Calculated properties

the reaction Ti(CH3CH(CH3)O)3(CH3C(CH3)O)* → Ti(CH3CH(CH3)O)3* + CH3C(CH3)O* on Si-terminated C49-TiSi2(021) (axes a < c < b) / harmonic transition-state theory on RPBE//rev-vdW-DF2 (remark: the barrier may be too low, as DFT didn't follow the whole path) / decadic logarithm of the forward rate coefficient in s⁻¹ at 200 °C: -6.4 / decadic logarithm of the forward rate coefficient in s⁻¹ at 300 °C: -3.3 / decadic logarithm of the forward rate coefficient in s⁻¹ at 400 °C: -1.0
H3PO4-mediated W–O bond scission in the WO3 model cluster WO2(OH)-OWO2OH in water, with 3 extra explicit water molecules and 1 M etchant, route where the new group first attaches to the metal / r²SCAN-D4/SMD//B3LYP-D4 (remark: this method missed its lab check; includes the metal's uptake of water; the metal may hold too few waters; forms with a further bridge, which can be much lower, were left out) / reactant-complex free energy at 25 °C, referenced to the free reactants: -36.4 kJ/mol / relative Gibbs energy of TS1 (W-O formation, 25 °C, separated reactants taken as zero): -30.9 kJ/mol / Gibbs free energy of the first intermediate (bond intact, new non-water ligand on the metal) relative to the separated reactants at 25 °C: -41.3 kJ/mol / Gibbs free energy change ΔG on going from the separated reactants to the second TS (W–O bond formation) at 25 °C: -24.2 kJ/mol / free energy of intermediate 2, with the bond unbroken and a new non-aqua ligand on the metal centre, relative to the isolated reactants at 25 °C: -33.0 kJ/mol / Gibbs free energy of the product complex relative to the separated reactants at 25 °C: -6.9 kJ/mol